Formula & Space group & Case & Theory & Remark & Direct multiphonon capture cross-section at 150 K (hole capture at charge -1) [cm²] \\
\hline
InGaZnO$_{4}$ & P2/m & vacancy–hydrogen defect pair (V$_{\mathrm{Zn}}$–H$_{\mathrm{i}}$), ordered-cation model, N↑ − N↓ equivalent to 1 μB at q = 0 and 0 μB at q = -1 & HSE06 + one-dimensional multiphonon theory & one charge is never the lowest (negative U); the carrier changes its orbital on the way; from an extrapolated curve; other routes probably dominate; such values missed their lab check badly, and real capture can be far faster & 6.1e-15 \\